Calculated properties

Task: estimate the PBEsol result for Ni6CSi2 (space group P-62m).
Answer: mass density 7.847 g/cc, nearest-neighbor distance averaged over all atoms 2.178 angstrom, unit cell dimension a 6.081 angstrom, unit-cell parameter c 2.778 angstrom and mean bond length between the C site and its 6 nearest neighbours 1.996 angstrom